Simulation summary

BiTlI4 in P2/c, #13 by r2SCAN+rVV10 → density 5.97 g/cm³, energy above competing phases 40 meV/atom, cohesive energy 2.34 eV/atom
LiCuNiF6 in R3 by r2SCAN+U → density 4.17 g/cm³, energy above competing phases 31 meV/atom